DFT results

* ordered AlP0.25As0.75 [I-42m]: mBJ theoretical energy band gap 2.1 eV